Calculated properties

Q: What does hybrid DFT (HSE06) give for Cs2CdSn (space group P42/m)?
A: The theoretical band gap is 1.1 eV.

Q: What does DFT (r2SCAN) give for half-Heusler FeTiTe?
A: The compression modulus is 157 GPa.

Task: estimate the DFT (r2SCAN) result for barium thorate (space group Pnma, No. 62).
Answer: formation energy from the elements -3.6 eV atom⁻¹

Task: estimate the r2SCAN's bands fitted to HSE06's (with spin-orbit coupling) result for In4S3 (space group C2/m, No. 12) (temperature: 600, bands: hse06, carriers: holes, doping: 19).
Answer: HSE06 band gap of the underlying bands, including spin–orbit coupling 1.09 eV

Task: estimate the a learned potential, quasi-harmonic to first order, on a structure that the potential relaxed and DFT didn't result for Cr3Tc2C4 (space group R3m).
Answer: αc (300 K, MLIP) 4.4 ppm/°C

Task: estimate the HSEsol result for Ta2VO6 (space group P42/mnm).
Answer: static dielectric constant κ 26

Task: estimate the HSE06+D3 result for discandium carbide (space group P-3m1, No. 164).
Answer: atomic volume 17 A^3/atom

Task: estimate the Boltzmann equation in PET-MAD, on a structure that the potential relaxed and DFT didn't result for K2TiC3N6 (space group R-3c, No. 167) (temperature: 300).
Answer: average phonon linewidth-to-frequency ratio at 300 K from the Boltzmann transport equation with a machine-learned interatomic potential 11.89 %

Task: estimate the Boltzmann equation in PET-OMat, on a structure that the potential relaxed and DFT didn't, with Hf's mass set to 140.1 result for HfSn7O16 (space group P21/c) (temperature: 300, mass of: Hf, mass: 140.1).
Answer: orientationally averaged κph at T = 300 K from the BTE with a machine-learned force field and an artificial mass for one element 19.56 W m-1 K-1, average κL at 300 K without isotope scattering (MLIP, BTE, one element's mass altered) 20.25 W m-1 K-1, phonon ⟨Γ/ω⟩ at 300 K (MLIP, BTE, modified mass for one element) 0.89 %, relative contribution of four-phonon processes to the scattering of heat-carrying modes at 300 K, from the Boltzmann transport equation with a machine-learned potential and one element's atomic mass modified 4.5 % and mean free path above which phonons carry half of the heat at 300 K (Boltzmann transport equation, machine-learned potential, altered mass for one element) 58.0 nm

Q: What does Boltzmann equation in PET-MAD, on a structure that the potential relaxed and DFT didn't give for silver bismuth telluride (space group P-421m, No. 113) (temperature: 300)?
A: The average phonon linewidth-to-frequency ratio at 300 K from the Boltzmann transport equation with a machine-learned interatomic potential is 8.54 %.

Q: What does DFT (r2SCAN) give for SrDyAlO4 (space group I4mm, No. 107)?
A: The formation energy from the elements is -3.5 eV atom⁻¹.

Q: What does DFT (r2SCAN) give for Sr4HgSi (space group Pmc21) (remark: the magnetic order is undecided)?
A: The maximum local magnetic moment is 0.03 μB, the magnetisation μ0M is 0.01 T and the absolute value of the spin polarization at EF is 5 %.

Q: What does DFT (r2SCAN) give for Zr3TaN4 (space group Pm-3m, No. 221)?
A: The magnetic moment is 0.0 Bohr magnetons per atom.

Q: What does hybrid DFT (HSE06) give for lithium beryllium silicate (space group I-4, No. 82)?
A: The theoretical minimum direct band gap is 8.49 eV.

Q: What does hybrid DFT (HSE06) give for NbP4O12 (space group Pbcn)?
A: The theoretical minimum direct band gap is 2.13 eV.

Q: What does DFT (r2SCAN) give for the (011) facet of FePtSb5As (space group C2/m, No. 12) (spin-paired calculation)?
A: The γ_surf is 1.0 J/m².